First-principles data

- ordered Ga0.5Al0.5Sb (Pmc2_1): PET-MAD-S 1.6+D3(BJ) (machine-learned potential) volume 28.8 Å³/atom
- ZrHfPb2O6 (P1): PBEsol volume 14.2 Å³/atom